{"formula": "tetragonal Ba-Mg-Zn compound Ba3Mg2Zn", "sg": "P4/mmm", "xc": "optB86b-vdW", "remark": "doubtful: it includes the strain energy of another functional's geometry", "formation energy [eV per atom]": -0.12}
{"formula": "orthorhombic yttrium zirconium lead antimonide Y2Zr2PbSb", "sg": "Imma", "xc": "GAM", "formation energy [eV per atom]": -0.36}
{"formula": "orthorhombic cesium cobalt rhodium sulfide Cs2CoRhS4", "sg": "Imm2", "xc": "PET-OMat-S (machine-learned potential)", "remark": "doubtful: it relaxed to a cell whose proportions differ from the given one's by over 8%", "formation energy [eV per atom]": -0.71}
{"formula": "Ta2TiMo9", "sg": "Immm", "xc": "PET-OMat-S (machine-learned potential)", "formation energy [eV per atom]": -0.11}